DFT results

Task: estimate the r²SCAN+rVV10 result for the band of the O-H stretch of weakly hydrogen-bonded OH bonded to Si (mixed with the O-H stretch of weakly hydrogen-bonded OH bonded to Hf and Si; one mode per cell) at the reacting site after the step O-HfBr3* + H → O-HfBr2* + HBr (earlier: HfBr4 binds at O-H and loses Br as HBr) on α-cristobalite SiO2(101) with 4.9 single silanols per nm² (1.6 nm² cell) (remark: such values missed their lab check in r2SCAN+rVV10; the product may have lower forms; rough for a hydrogen-bonded group).
Answer: anharmonicity-corrected wavenumber (Morse model) 3356 cm-1

Task: estimate the r²SCAN on HSE06 geometries result for Ge on Ga's site next to interstitial N in wurtzite GaN in P63mc (charge +1, spin 1/2, about C1 symmetry, nucleus: Ge with 4 N at 1.80 to 1.88 Å, part of the defect, 2.66 Å from the atom with the most spin) (remark: the sign means little, as η is near 1).
Answer: ⁷³Ge quadrupolar coupling constant 14.4 MHz

Task: estimate the optB86b-vdW on r²SCAN geometries result for vacancy-assisted Ta migration in cubic OsAl in #221 (starting from Ta on Os's site and a vacancy of Os, whose lowest pair has Ta moved to Al's site) (remark: not checked against measurements; the host rearranges differently round the pair and the lone vacancy).
Answer: solute–vacancy binding enthalpy at 0 K (positive when the pair is bound) 0.88 eV

Task: estimate the PBEsol on HSE06 geometries result for the N-F pair (N_O–F_O) in zircon-type hafnium silicate (charge +1, spin 1/2, about Cs symmetry, nucleus: Hf with 6 O at 2.05 to 2.24 Å, 1 N at 2.19 Å and 1 F at 2.61 Å, 2.19 Å from the atom with the most spin) (remark: the isotropic part lacks core polarization).
Answer: isotropic hyperfine coupling constant of ¹⁷⁷Hf -20.9 MHz and dipolar ¹⁷⁷Hf hyperfine coupling constant T (A∥ = a_iso + 2T) -1.05 MHz

Q: What does DD-r²SCAN give for the vacancy-Ga pair (V_O–Ga_Hf) in ordered Hf0.5Zr0.5O2 in #7 (on the O site with 2 Hf + 1 Zr neighbours at a mean 2.11 Å, net spin 1 μB at charge -2 and 0 μB at charge -3) (remark: it has rearranged away from the named sites; such values missed their lab check)?
A: The vertical photoionization energy for electron emission from charge state -3 is 1.57 eV.

Task: estimate the r2SCAN result for a Sn substitutional on Ta in hexagonal Ta5N6 in #193 (the lowest of the inequivalent sites).
Answer: partial charge on tin from Bader analysis 2.28 e, μ(Sn) 0 μB, relaxation volume 3.8 Å³ and closest Sn-N contact 2.14 Å

Task: estimate the HSE06 (relaxed in HSE06) result for nitrogen incorporated in place of oxygen in an amorphous Ga-Zn-O network (Ga-to-Zn ratio of 1 to 1) (mean over sites) (remark: a learned potential made the glass; not checked against measurements, and a related check on crystals missed).
Answer: correlation energy U including structural relaxation 0.35 eV

Q: What does rev-vdW-DF2 give for H(ads) on Ru(0001) carrying 1.9 preadsorbed hfac ligands per square nanometre (1.59 nm² cell, hfac: hexafluoroacetylacetonate) (remark: this method missed its lab check on clean surfaces)?
A: The energy of formation from H2(g) is -0.70 eV.

Task: estimate the HSE06 result for Tc on Zn's site in wurtzite ZnO in P63mc (charge +2, spin 1/2, about Cs symmetry, nucleus: Zn with 4 O at 1.92 to 2.10 Å, 3.04 Å from the atom with the most spin, mean of 2 alike) (remark: the ground state is unsure).
Answer: ⁶⁷Zn electric quadrupole coupling e²qQ/h 31.4 MHz, asymmetry parameter η 0.13, spin density integrated over the atom's Voronoi cell 0.002 electrons and local s-channel spin population (PAW-sphere projection) 0.001 electrons

Q: What does r²SCAN+rVV10 give for a shorted capacitor of polar (Pca21) ZrO2 (111) between Ru(0001) electrodes (6 cation planes thick, hcp Ru strained to fit the film, abrupt single-domain model, polarization counted from cubic fluorite, with 1/2 F added for each outermost cation at its top interface, polarized toward the top interface, planes counted from the interface that the polarization points away from) (remark: not checked against measurements; the film became distorted at an interface)?
A: The average cation charge from Bader analysis in cation layer 1 is 2.58 e, the average cation charge from Bader analysis in cation layer 2 is 2.68 e, the average cation charge from Bader analysis in cation layer 3 is 2.68 e, the average cation charge from Bader analysis in cation layer 4 is 2.68 e, the average cation charge from Bader analysis in cation layer 5 is 2.68 e and the average cation charge from Bader analysis in cation layer 6 is 2.61 e.

Q: What does HISS give for an N vacancy with added O near the interface of Si3N4 on Si(001) (0.3 Å into the amorphous Si3N4 from interface 1) (remark: one site in one model; the defect moves or rebonds away from this site; includes a wider rearrangement of the stack; not checked against measurements)?
A: The energy released on binding a free O atom, with the defect in charge state -1 both before and after is 7.18 eV.

Task: estimate the r²SCAN on HSE06 geometries result for Nb on Zr's site next to Si on Zr's site in monoclinic ZrO2 in P21/c (charge 0, spin 1/2, about C1 symmetry, nucleus: O with 1 Nb at 2.00 Å and 2 Zr at 2.11 to 2.19 Å, 2.0 Å from the atom with the most spin) (remark: in a test radical the isotropic part was over 25% off the all-electron value).
Answer: isotropic hyperfine interaction with the oxygen-17 nucleus -0.27 MHz and ¹⁷O dipolar hyperfine coupling T (A∥ = a_iso + 2T) -4.12 MHz